Computed values

compound & symmetry & method & V/N [A^3/atom] \\
\hline
CrOF & P2$_1$/c, monoclinic & r²SCAN+U & 10.5 \\